Simulation summary

* low-density amorphous InGaZnO4 (5.53 g/cm³), In atom (bonded to 6 O at 2.08 to 2.50 Å), defect-free, quenched sample 6: HSE06 on r2SCAN geometries (remark: such values missed their lab check, which had only other elements; a learned potential made the glass) ¹¹⁵In quadrupolar coupling constant C_Q 140 MHz